Calculated properties

GGA-PBEsol run on HfTaGaC (P3̄m1), under biaxial strain of +0.5% in the (112̄0) plane finished: density of states within about 0.2 eV of the Fermi level = 0.280 states/eV per atom, energy relative to the unstrained cell = 0.828 meV/atom, mean in-plane stress, positive in tension = 1.808 GPa
HSE run on La₄Cr₄SeS (C2/m) (remark: not the ground state; doubtful) finished: density of states within about 0.2 eV of the Fermi level = 0.436 states/eV per atom
r2SCAN+D3(BJ) run on Hf₃Te₂ (I4/mmm), +1.5% biaxial strain parallel to (001), zero out-of-plane strain finished: density of states within about 0.2 eV of the Fermi level = 0.475 states/eV per atom, mean in-plane stress, positive in tension = 3.341 GPa
r2SCAN-L run on Y4GaPS2 (P2/m) finished: density of states within about 0.2 eV of the Fermi level = 0.240 states/eV per atom
HSE run on Zr₂Co₂Ag (Immm), under biaxial strain of -0.75% in the (001) plane (remark: doubtful: it relaxed to a cell whose proportions differ from the given one's by over 8%) finished: density of states within about 0.2 eV of the Fermi level = 0.527 states/eV per atom, spin polarisation near the Fermi level = -5.53 %, largest spin moment on one atom = 1.702 μB, energy relative to the unstrained cell = 1.030 meV/atom, mean in-plane stress, positive in tension = -1.280 GPa
HSE run on TiV₃C₄ (Pmm2) finished: density of states within about 0.2 eV of the Fermi level = 0.340 states/eV per atom
r²SCAN run on Y₆Al₂O (Fm3̄m) finished: density of states within about 0.2 eV of the Fermi level = 0.862 states/eV per atom
AM05 run on Cs₂WBr₆ (Fm3̄m) (remark: doubtful: a missing or small moment may come from starting with too little spin, or none) finished: density of states within about 0.2 eV of the Fermi level = 1.239 states/eV per atom
GGA-PBEsol run on ReFePt (P3m1) (remark: not the ground state) finished: density of states within about 0.2 eV of the Fermi level = 1.092 states/eV per atom, mean Fermi velocity = 3.531 10⁵ m/s, spin polarisation near the Fermi level = 0.23 %, shear modulus (Hill average) = 138.7 GPa, Young's modulus (Hill average) = 350.6 GPa, elastic constant C11 = 429.4 GPa
optB88-vdW run on MoGeSi (P4/mmm) finished: density of states within about 0.2 eV of the Fermi level = 0.138 states/eV per atom
HSE run on Ga₂Al₂N₃As (P3m1), external pressure of 20 GPa finished: density of states within about 0.2 eV of the Fermi level = 0.086 states/eV per atom
HISS run on SnGe₄C (I4̄m2), external pressure of 3 GPa finished: density of states within about 0.2 eV of the Fermi level = 0.025 states/eV per atom
r2SCAN+SOC run on WMo (Fd3̄m) (remark: doubtful) finished: density of states within about 0.2 eV of the Fermi level = 0.432 states/eV per atom, mean Fermi velocity = 5.395 10⁵ m/s
SG4 run on La₂TaNb₃Ir₄ (C222) finished: density of states within about 0.2 eV of the Fermi level = 0.647 states/eV per atom
r²SCAN run on Hf₂S (P6₃/mmc), uniaxial [112̄0] strain of -1.2% (remark: doubtful) finished: density of states within about 0.2 eV of the Fermi level = 0.437 states/eV per atom
PBEsol+SOC run on Si₄GeSn₃ (Cm), uniaxial [100] strain of -2% finished: density of states within about 0.2 eV of the Fermi level = 0.046 states/eV per atom